{"formula": "Fe3GeAs2", "sg": "P-62m, No. 189", "xc": "r2SCAN", "density [g/cm³]": 7.21, "energy above competing phases [meV/atom]": 78, "cohesive energy [eV/atom]": 3.96, "states at Fermi level [per eV per atom]": 0.47}
{"formula": "Pt8Cu5Al2", "sg": "I-4, No. 82", "xc": "r2SCAN", "density [g/cm³]": 15.41, "cohesive energy [eV/atom]": 5.22, "states at Fermi level [per eV per atom]": 0.50}
{"formula": "Mg2PtSi", "sg": "P63/mmc, No. 194", "xc": "r2SCAN", "density [g/cm³]": 6.58, "energy above competing phases [meV/atom]": 196, "cohesive energy [eV/atom]": 3.91, "states at Fermi level [per eV per atom]": 0.30}
{"formula": "Ba3Ti4F18", "sg": "R3, No. 146", "xc": "r2SCAN", "density [g/cm³]": 4.35, "energy above competing phases [meV/atom]": -8, "cohesive energy [eV/atom]": 5.48}
{"formula": "Ag2Y2MgTe5", "sg": "R3m, No. 160", "xc": "r2SCAN+rVV10", "density [g/cm³]": 5.53, "energy above competing phases [meV/atom]": 31, "cohesive energy [eV/atom]": 3.98}
{"formula": "CsGaGeTe4", "sg": "C2", "xc": "r2SCAN+rVV10", "density [g/cm³]": 4.87, "energy above competing phases [meV/atom]": 28, "cohesive energy [eV/atom]": 3.08}
{"formula": "SrCaCo4As4", "sg": "Cmmm", "xc": "r2SCAN", "density [g/cm³]": 6.37, "energy above competing phases [meV/atom]": 13, "cohesive energy [eV/atom]": 4.02, "states at Fermi level [per eV per atom]": 0.50}
{"formula": "CsFeSiO4", "sg": "F-43m, No. 216", "xc": "r2SCAN", "density [g/cm³]": 3.59, "cohesive energy [eV/atom]": 5.41}
{"formula": "BeFe4S5", "sg": "P4/n", "xc": "r2SCAN+rVV10", "density [g/cm³]": 3.60, "energy above competing phases [meV/atom]": 104, "cohesive energy [eV/atom]": 4.47}
{"formula": "Y4Mg2RuSi3", "sg": "Immm, No. 71", "case": "no spin", "xc": "r2SCAN", "density [g/cm³]": 4.47, "cohesive energy [eV/atom]": 4.62, "states at Fermi level [per eV per atom]": 0.48}
{"formula": "Ho3Mg3PtIn2", "sg": "P-62m, No. 189", "xc": "r2SCAN", "density [g/cm³]": 7.75, "energy above competing phases [meV/atom]": 19, "states at Fermi level [per eV per atom]": 0.65}
{"formula": "V4WO13", "sg": "Pmm2, No. 25", "case": "no spin", "xc": "r2SCAN", "density [g/cm³]": 4.26, "cohesive energy [eV/atom]": 5.95}
{"formula": "PbFCl-type GdOBr", "sg": "P4/nmm", "xc": "PBE", "density [g/cm³]": 5.90, "cohesive energy [eV/atom]": 5.63}
{"formula": "yttrium(III) selenide", "sg": "Cmmm, No. 65", "xc": "r2SCAN+rVV10", "density [g/cm³]": 4.90, "cohesive energy [eV/atom]": 5.35, "states at Fermi level [per eV per atom]": 0.123, "measured": "Y2Se3 (Fddd): density = 5.13 g/cm³"}
{"formula": "Nb4NiSi", "sg": "P4/mcc", "xc": "r2SCAN", "density [g/cm³]": 7.96, "cohesive energy [eV/atom]": 6.24, "states at Fermi level [per eV per atom]": 0.86}
{"formula": "ordered CoSe1.5S7.5", "sg": "R3, No. 146", "xc": "PBE", "density [g/cm³]": 2.51, "energy above competing phases [meV/atom]": 43, "cohesive energy [eV/atom]": 3.26}
{"formula": "Hg2RhTaO6", "sg": "C2, No. 5", "xc": "r2SCAN", "density [g/cm³]": 9.25, "cohesive energy [eV/atom]": 4.49}
{"formula": "Ca3Cu2O4Cl2", "sg": "I4/mmm, No. 139", "xc": "r2SCAN+rVV10", "density [g/cm³]": 4.09, "energy above competing phases [meV/atom]": -7, "cohesive energy [eV/atom]": 4.92}
{"formula": "A15 Nb3Si", "sg": "Pm-3n, No. 223", "xc": "r2SCAN", "density [g/cm³]": 7.69, "energy above competing phases [meV/atom]": 85, "cohesive energy [eV/atom]": 6.40, "states at Fermi level [per eV per atom]": 1.30, "measured": "Nb3Si (Ti3P type, P42/n): density = 7.52 g/cm³ (from lattice parameters)"}
{"formula": "Co3CdN", "sg": "Pm-3m, No. 221", "xc": "PBE", "density [g/cm³]": 8.87, "energy above competing phases [meV/atom]": 42, "cohesive energy [eV/atom]": 4.18, "states at Fermi level [per eV per atom]": 0.80}
{"formula": "La2Pt", "sg": "P21/c, No. 14", "xc": "r2SCAN", "density [g/cm³]": 8.34, "energy above competing phases [meV/atom]": 22, "cohesive energy [eV/atom]": 5.41, "states at Fermi level [per eV per atom]": 1.11}
{"formula": "ZnFe2Se4", "sg": "I-4", "xc": "r2SCAN+rVV10", "density [g/cm³]": 5.04, "cohesive energy [eV/atom]": 3.64}
{"formula": "Sr2As2O3Se2", "sg": "C2/c, No. 15", "xc": "r2SCAN", "density [g/cm³]": 4.58, "energy above competing phases [meV/atom]": 49, "cohesive energy [eV/atom]": 4.35}
{"formula": "CsGaF3", "sg": "Fm-3m, No. 225", "xc": "r2SCAN+rVV10", "density [g/cm³]": 4.93, "energy above competing phases [meV/atom]": 86, "cohesive energy [eV/atom]": 4.10}